Calculations on Al3GaPAs3 [Pmm2] with GGA-PBEsol yield a mean electronic relative permittivity of 9.959 and a long-wavelength refractive index (mean over directions) of 3.156.

With r2SCAN+D3(BJ), we obtain for BiRbO2 [C2/c] a mean electronic relative permittivity of 3.817 and a long-wavelength refractive index (mean over directions) of 1.954.

With GGA-PBEsol, we obtain for PbCaS2 [R-3m] a mean electronic relative permittivity of 7.719, a long-wavelength refractive index (mean over directions) of 2.778 and a birefringence (extraordinary less ordinary index) of -0.065.

Calculations on SnKSe2S [P-1] with GGA-PBEsol (remark: doubtful) yield a mean electronic relative permittivity of 6.561 and a long-wavelength refractive index (mean over directions) of 2.561.

Calculations on chalcopyrite zinc silicon phosphide (uniaxial strain ε = -1% along [110]) with GGA-PBEsol (remark: doubtful) yield a mean electronic relative permittivity of 10.84 and a long-wavelength refractive index (mean over directions) of 3.293. Measurements on unstrained ZnSiP2 (I-42d) find an electronic permittivity of 9.6 (in the basal plane) and a refractive index of 3.06 (at 900 nm, in the basal plane, 300 K).

With GGA-PBEsol, we obtain for In2AgS3I [Cm] (remark: doubtful) a mean electronic relative permittivity of 6.974 and a long-wavelength refractive index (mean over directions) of 2.641.

Calculations on Pb5SnSiO8 [Imm2] with r²SCAN yield a mean electronic relative permittivity of 4.786 and a long-wavelength refractive index (mean over directions) of 2.188.

With r²SCAN, we obtain for Fr6Te2SeS [P3] a mean electronic relative permittivity of 3.923 and a long-wavelength refractive index (mean over directions) of 1.981.